Simulation summary

crystal	space group	method	result
C7H6N2S3	P21/c	r²SCAN+rVV10	electron mass parallel to the a-axis 2.5 m_0; out-of-plane (⊥ ab) electron effective mass m* 17 m_0; electron effective mass along the b axis 30 m_0
C10H15Cl2CrO	P-1	r²SCAN+rVV10	conduction-band effective mass at 2° from the a axis 23 m_0
AlCl6CoRb	C2	r²SCAN+U+rVV10	electron effective mass along the b axis 25 m_0
Ba(OH)2·H2O	Pmc21	r²SCAN+rVV10	electron m* (∥ c) 0.45 m_0; electron effective mass along the b axis 0.49 m_0; electron mass parallel to the a-axis 0.57 m_0
Au2F8Sr	I-4	r2SCAN meta-GGA	conduction-band effective mass parallel to the ab plane 12 m_0; electron m* (∥ c) 35 m_0
CdO2S2Sr2Zn	P3m1	r2SCAN meta-GGA	conduction-band effective mass parallel to the ab plane 0.25 m_0; electron m* (∥ c) 0.39 m_0
Ca3O18Sc2Se6	R-3c	r2SCAN meta-GGA	conduction-band effective mass parallel to the ab plane 4.0 m_0; electron m* (∥ c) 3.2 m_0
FeO12V4	P1	r²SCAN+U	conduction-band effective mass at 6° from the a axis 35 m_0
Nb2O11Te3	P21212	r2SCAN meta-GGA	electron mass parallel to the a-axis 2.7 m_0; electron effective mass along the b axis 19 m_0
MnO24P6V5	P1	r²SCAN+U	electron effective mass m_e* at 7° to [10−1] 39 m_0
F6MgNa2Ni	P21/c	r²SCAN+U	electron effective mass along the b axis 12 m_0; electron mass parallel to the a-axis 22 m_0
BaCaMgSb2	Cmc21	r²SCAN+rVV10	electron mass parallel to the a-axis 0.15 m_0; electron m* (∥ c) 0.66 m_0; electron effective mass along the b axis 0.85 m_0
lutetium molybdate	C2/c	r2SCAN meta-GGA	effective electron mass along a* 2.1 m_0; electron effective mass along the b axis 5.2 m_0; electron m* (∥ c) 6.8 m_0
BiLaOSe2	P4/nmm	r²SCAN+rVV10	conduction-band effective mass parallel to the ab plane 0.13 m_0; electron m* (∥ c) 7.8 m_0
Tl2HgSnTe4	I-42m	r²SCAN+rVV10	conduction-band effective mass parallel to the ab plane 0.19 m_0; electron m* (∥ c) 0.13 m_0
Cs3Ho2Te6Tm	C2/m	r²SCAN+rVV10	electron effective mass along the b axis 0.39 m_0; electron mass parallel to the a-axis 0.39 m_0; out-of-plane (⊥ ab) electron effective mass m* 0.58 m_0
F6PbRbTl	P312	r2SCAN meta-GGA	conduction-band effective mass parallel to the ab plane 14 m_0; electron m* (∥ c) 4.1 m_0
EuNaO9P3	P-1	r2SCAN meta-GGA	conduction-band effective mass at 14° from the a axis 0.48 m_0; electron effective mass m_e* at 21° to [1−1−1] 0.51 m_0; effective electron mass at 20° to the b* axis 0.57 m_0
HgK2S4Sn	C2	r²SCAN+rVV10	conduction-band effective mass at 19° from the normal to the (001) plane 0.25 m_0; conduction-band effective mass at 19° from the a axis 0.52 m_0; electron effective mass along the b axis 0.57 m_0
Cl6CrIn2K	P21/c	r²SCAN+U+rVV10	conduction-band effective mass at 4° from the normal to the (001) plane 3.6 m_0; electron effective mass along the b axis 4.2 m_0; conduction-band effective mass at 4° from the a axis 5.1 m_0
GaInS2Se2Zn	P1	r2SCAN meta-GGA	effective mass of electrons at an angle of 22° to the crystallographic b axis 0.19 m_0; conduction-band effective mass at 16° from the a axis 0.20 m_0; conduction-band effective mass at 15° from the normal to the (001) plane 0.26 m_0
CaCs2F2H2	I4/mmm	r2SCAN meta-GGA	conduction-band effective mass parallel to the ab plane 0.56 m_0; electron m* (∥ c) 0.98 m_0
BiGa2IrO8	Cmmm	r2SCAN meta-GGA	electron mass parallel to the a-axis 1.3 m_0; electron effective mass along the b axis 16 m_0; electron m* (∥ c) 28 m_0
FMo2O7Sm	P2/c	r2SCAN meta-GGA	electron m* (∥ c) 1.8 m_0; electron effective mass along the b axis 4.1 m_0